First-principles data

Task: estimate the ωB97M-V//ωB97X-D3(BJ) result for gaseous Nb(vinyl)F4 (name: tetrafluoro(vinyl)niobium).
Answer: Nb 4d character of the excess-electron orbital in the relaxed anion 72 %, F 2p character of the excess-electron orbital in the relaxed anion 15 %, contribution from outside the free atoms' occupied shells to the extra electron's orbital in the optimised anion 7 % and excess-electron orbital RMS radius (optimised anion) 1.4 Å

Task: estimate the ωB97M-V//ωB97X-D3(BJ) result for gaseous NbO(NH2)3 (name: triamidooxoniobium).
Answer: Nb 4d character of the excess-electron orbital in the relaxed anion 75 %, H 1s character of the excess-electron orbital in the relaxed anion 7 %, Nb 5s character of the excess-electron orbital in the relaxed anion 6 %, contribution from outside the free atoms' occupied shells to the extra electron's orbital in the optimised anion 4 % and excess-electron orbital RMS radius (optimised anion) 1.6 Å

Task: estimate the ωB97M-V//ωB97X-D3(BJ) result for gaseous Nb(SH)5 (name: pentakis(sulfanyl)niobium).
Answer: Nb 4d character of the excess-electron orbital in the relaxed anion 82 %, H 1s character of the excess-electron orbital in the relaxed anion 7 %, S 3p character of the excess-electron orbital in the relaxed anion 5 % and excess-electron orbital RMS radius (optimised anion) 1.6 Å

Task: estimate the ωB97M-V//ωB97X-D3(BJ) result for gaseous Nb(NtBu)Cl3 (name: (tert-butylimido)trichloroniobium).
Answer: Nb 4d character of the excess-electron orbital in the relaxed anion 71 %, Cl 3p character of the excess-electron orbital in the relaxed anion 19 %, contribution from outside the free atoms' occupied shells to the extra electron's orbital in the optimised anion 6 % and excess-electron orbital RMS radius (optimised anion) 1.6 Å

Task: estimate the ωB97M-V//ωB97X-D3(BJ) result for gaseous Nb(OEt)4 (name: tetraethoxoniobium).
Answer: Nb 4d character of the excess-electron orbital in the relaxed anion 68 %, Nb 5s character of the excess-electron orbital in the relaxed anion 27 % and excess-electron orbital RMS radius (optimised anion) 1.7 Å

Task: estimate the ωB97M-V//ωB97X-D3(BJ) result for gaseous NbH4 (name: niobium tetrahydride).
Answer: Nb 4d character of the excess-electron orbital in the relaxed anion 99 % and excess-electron orbital RMS radius (optimised anion) 1.3 Å

Q: What does ωB97M-V//ωB97X-D3(BJ) give for gaseous NbCl4(NCO) (name: tetrachloro(isocyanato)niobium)?
A: The Nb 4d character of the excess-electron orbital in the relaxed anion is 66 %, the Cl 3p character of the excess-electron orbital in the relaxed anion is 27 %, the contribution from outside the free atoms' occupied shells to the extra electron's orbital in the optimised anion is 7 % and the excess-electron orbital RMS radius (optimised anion) is 1.6 Å.